DFT results

Task: estimate the r2SCAN result for HfBaF₆ (space group #148).
Answer: density 6.02 g/cm³, energy above competing phases 29 meV/atom and cohesive energy 5.87 eV/atom

Task: estimate the r2SCAN result for V₂NiO₆ (space group #12).
Answer: formation energy -2.23 eV/atom

Task: estimate the r2SCAN result for an In₄Pt₂Zr₅(201) slab (space group #62).
Answer: surface energy 1.61 J/m2

Q: What does r2SCAN give for AlPt₂NiFe₂ (space group #10)?
A: The magnetic moment is 1.16 μB/atom.

Q: What does r2SCAN give for a NbAlO₃(0001) slab (space group #187)?
A: The ionization potential is 4.93 eV.

Task: estimate the DD-r²SCANH with spin-orbit coupling result for HfCu₂I₆ (space group #14).
Answer: calculated band gap 2.82 eV

Q: What does HSE06 give for TiAs₂O₇ (space group #5)?
A: The magnetic moment is 0.00 μB/atom.

Task: estimate the r2SCAN result for CaSe (space group R-3m).
Answer: density 3.74 g/cm³, energy above competing phases 62 meV/atom and cohesive energy 4.57 eV/atom
In the lab, CaSe (Fm-3m) shows a density of 3.82 g/cm³ and a cohesive energy of 185 kcal/mol, or 4.01 eV per atom (six-coordinate structure).

Q: What does r2SCAN give for He in an interstitial position in Sn₂Ir₃Sc (space group #191)?
A: The binding energy of one added He atom is -0.47 eV, the volume that one added He atom takes up is 0.8 Å³ and the change of the cell's net moment with one He atom added is 0.00 μB.

Task: estimate the r2SCAN result for the (001) surface of CsLi2Au4 (space group P4/mmm).
Answer: surface energy 0.23 J/m2

Task: estimate the r2SCAN result for Ru₃Sc₅ (space group #193).
Answer: magnetic moment 0.00 μB/atom

Task: estimate the r2SCAN result for PtRu (space group #166).
Answer: formation energy 0.10 eV/atom